Within PET-OMAD-S+D3(BJ) (machine-learned potential), the ordered Sc$_{0.5}$Ga$_{0.5}$N (10$\bar{1}$0) surface [R$\bar{3}$m] (film 4.5 angstroms in thickness) is found to have a surface energy σ of 2.95 J m⁻².
A (100) slab of KAlF$_4$ (potassium aluminium tetrafluoride) [I$\bar{4}$m2] (film 14.6 angstroms in thickness) was studied in DFT-PBEsol, where its surface energy σ equals 0.18 J m⁻².